First-principles data

Q: What does optB88-vdW//rev-vdW-DF2 give for scission of surface-bound CCHCHCH(O)CC into surface-bound CCHCHCHO and C2 on Mo(321) (remark: not checked against measurements)?
A: The reaction energy E_rxn, non-interacting separate adsorbates is -0.51 eV.

Task: estimate the rev-vdW-DF2//r2SCAN+rVV10 result for the etch step *RuO2 + *Cl → RuO2Cl(g) (the Ru is an adatom, and takes Cl from the terrace) on Ru(0001) with 1.0 Cl/nm² on the terrace (surface area of 1.01 nm² per cell) (remark: not checked against measurements; a structure isn't fully relaxed; the open-shell product is less sure).
Answer: overall barrier including desorption (largest rise from any state to a later one) 5.17 eV

Q: What does rev-vdW-DF2 on r2SCAN+rVV10 geometries give for one H2O molecule in Si₃₂P₄O₇₄ supercell representing PSG with Si/P = 8 (energetically preferred site in one glass model, centered 2.3 Å from the nearest atom of the unperturbed network, closest approach H–O at 2.00 Å) (remark: not checked against measurements; the glass is a bond-switching model)?
A: The E_sol (vs. free gas, < 0 if bound) is -0.44 eV.

Q: What does RPBE//rev-vdW-DF2 give for cyclo-C(CH₂)CHCHCHCH adsorbed on Ir(111) (remark: the same calculation in rev-vdW-DF2 missed its lab check on binding energies)?
A: The ΔG_ads (harmonic approximation, 200 °C, 10 Pa) is -0.47 eV, the ΔG_ads (harmonic approximation, 300 °C, 10 Pa) is -0.17 eV and the ΔG_ads (harmonic approximation, 400 °C, 10 Pa) is 0.13 eV.

Q: What does ωB97M-V//r2SCAN+rVV10 give for the reaction SiH3Me → SiH2Me* + H* (opening one of the surface's Si-O bonds; SiH3Me = methylsilane) on a-SiO₂ in the dried state (surface concentration of free OH: 1.4/nm²) with Si sites that are strained and exposed (A = 1.45 nm² per cell) (remark: not checked against measurements; one patch of a glass that a learned potential made; the slab has a lower form)?
A: The reaction energy to the adsorbed products, relative to the separated reactants is -1.83 eV.

Task: estimate the optB88-vdW//rev-vdW-DF2 result for the reaction RhO(Cp)* → Rh(Cp)* + O* on Rh(211) (remark: the same calculation in rev-vdW-DF2 missed its lab check; a bond is so stretched that an adsorbate may be little more than its pieces; the barrier may be far too high, as the path may not begin at the reactant's lowest pose).
Answer: activation barrier relative to the adsorbed reactant 0.50 eV

Q: What does binary-encounter-Bethe (BEB) theory on Hartree-Fock orbitals with an ωB97M-V threshold give for gaseous Fe(CO) (name: carbonyliron) (remark: not checked against measurements; Hartree-Fock's electronic state may differ from DFT's; a ground state's spin is unsure)?
A: The total cross section for ionization by electron impact at 50 eV is 6.37 Å², the total cross section for ionization by electron impact at 70 eV is 6.67 Å², the total cross section for ionization by electron impact at 100 eV is 6.58 Å², the total cross section for ionization by electron impact at 200 eV is 5.53 Å², the total cross section for ionization by electron impact at 500 eV is 3.50 Å² and the total cross section for ionization by electron impact at 1000 eV is 2.21 Å².

Task: estimate the optB88-vdW//rev-vdW-DF2 result for the reaction AlH(CH3)2* → Al(CH3)2* + H* on Al-terminated θ-CuAl2(001) precovered with 2.2 acac per nm² (1.83 nm² cell, acac: acetylacetonate) (remark: the same calculation in rev-vdW-DF2 missed its lab check on clean surfaces' barriers; the surface itself rearranges; the layer rearranges into a lower form than its reference; the layer has a lower arrangement that the search missed; counts from the reactant's rearranged layer).
Answer: activation barrier relative to the adsorbed reactant 0.54 eV

Q: What does DD-r2SCAN give for the point defect Moᵢ in monoclinic hafnium(IV) oxide (N↑ − N↓ equivalent to 1 μB at q = +5 and 2 μB at q = +4) (remark: the spin is unsure; an unsure charge correction; such values missed their lab check)?
A: The full width at half maximum of the emission band at 0 K for electron capture at charge +5 is 0.54 eV.

Task: estimate the r2SCAN+rVV10 result for a shorted capacitor of polar (Pca21) HfO2 (001) between Si-ended WSi2(001) electrodes (8 cation planes thick, tetragonal WSi2 strained to fit the film, abrupt single-domain model, polarization counted from cubic fluorite, planes counted from the interface that the polarization points away from) (remark: not checked against measurements).
Answer: layer-projected DOS at the Fermi energy, cation layer 1 0.076 per eV per cation, layer-projected DOS at the Fermi energy, cation layer 2 0.0028 per eV per cation, layer-projected DOS at the Fermi energy, cation layer 3 0.00019 per eV per cation, layer-projected DOS at the Fermi energy, cation layer 4 1.4e-05 per eV per cation, layer-projected DOS at the Fermi energy, cation layer 5 2.4e-05 per eV per cation and layer-projected DOS at the Fermi energy, cation layer 6 0.00033 per eV per cation

Q: What does RPBE + a Boltzmann size-effect model give for orthorhombic Ca₂MgPt₂ (Immm, no. 71) (orientation-averaged, single crystal, diffuse surface scattering (p = 0)) (remark: not checked against measurements; its bulk resistivity comes from a calculation that missed its lab check)?
A: The 295 K resistivity of a 5 nm-thick film is 24.5 μΩ·cm, the 295 K resistivity of a 10 nm-thick film is 17.3 μΩ·cm, the 295 K resistivity of a 20 nm-thick film is 13.4 μΩ·cm and the 295 K resistivity of a 50 nm-thick film is 10.8 μΩ·cm.

Task: estimate the LAK ΔSCF on r2SCAN geometries result for an O atom (neighbours Zn at 1.87 Å (which has 4 O), Ga at 1.89 Å (4 O), In at 2.21 Å (6 O); 2.16 Å from the defect) at an O vacancy holding two H (charge 0; as two H on metals; the missing O was bonded to 1 In and 2 Ga; nearest metals Ga at 2.0 Å, Ga at 2.0 Å, In at 2.4 Å, Zn at 2.9 Å and Zn at 3.0 Å) in amorphous InGaZnO4 (remark: not checked against measurements; a learned potential made the glass).
Answer: O 1s core-level shift (CLS) from the mean O binding energy in the pristine film -0.21 eV

Task: estimate the PBE0-D3(BJ)//ωB97X-D3(BJ) result for gaseous PtOCl2(CO) (remark: the singlet is spin-contaminated, so the true gap may be twice this; strong spin-orbit coupling is left out).
Answer: singlet–triplet gap (ES − ET) 32.5 kJ mol⁻¹

Q: What does PW6B95-D3(BJ)//ωB97X-D3(BJ) give for the product complex of the gas-phase ligand exchange Pt(MeCp)(CH3)3 + AlCl3 → Pt(MeCp)(CH3)2Cl + Al(CH3)Cl2 (spin singlet) (remark: not checked against measurements)?
A: The enthalpy relative to the separated reactants at 298 K is -68.1 kJ mol⁻¹.

Task: estimate the r2SCAN-D4//ωB97X-D3(BJ) result for the gas-phase dissociative ionization e⁻ + SiF2(OMe) → SiF(OMe)⁺ + F + 2 e⁻ (remark: not checked against measurements).
Answer: thermochemical threshold at 0 K 13.97 eV

Task: estimate the ωB97M-V//ωB97X-D3(BJ) result for the gas-phase dissociative ionization e⁻ + SiBr(NMe2)3 → Si(NMe2)3⁺ + Br + 2 e⁻ (remark: not checked against measurements).
Answer: thermochemical threshold at 0 K 9.19 eV